DFT results

| Compound | Symmetry | System | Theory | Remark | Calculated band gap Eg [eV] | experiment |
|---|---|---|---|---|---|---|
| cobalt(III) chloride (CoCl3) | C2/m, monoclinic | free-standing 2D crystal, 3 ML | HISS | - | 4.02 | - |
| half-Heusler CoGeNb | - | - | HISS | - | 1.80 | - |
| magnesium tetraboride (MgB4) | Pnma, orthorhombic | (001) surface, film thickness 11.1 Å | r²SCAN | - | 0.00 | - |
| In9Rh2 (001) | P21/c, monoclinic | film thickness 9.7 Å | PBEsol | - | 0.00 | - |
| CuAl2-type NiTa2 | - | - | vdW-DF-cx | - | 0.00 | band gap = 0 eV (C16, a metal, no gap) |
| AlCaCu2 (10-10) | P63/mmc, hexagonal | film thickness 3.6 Å | HSE06 | - | 0.00 | - |
| KO3Ru | P21/c, monoclinic | - | HSE06 | - | 2.34 | - |
| Nb4Sn3 | I4/mmm | (101) surface, 7.0 Å film | HISS | - | 0.00 | - |
| rock-salt gallium telluride (001) | Fm-3m, cubic | film thickness 11.6 Å | PBEsol | - | 0.00 | bulk GaTe (C2/m): band gap = 1.69 eV (298 K) |
| Cu2AlBS4 | I-4 | (100) surface, 12.7 Å film | HSE06 | doubtful: the cells may differ in a second way, such as a distortion that only some of them made, so their differences needn't come from the stated change | 1.92 | - |
| Al5Ni3Pt2 (110) | P2/m, monoclinic | film thickness 5.4 Å | HSE06 | - | 0.00 | - |
| FePdTe4 | P2/m, monoclinic | - | HSE06 | - | 0.00 | - |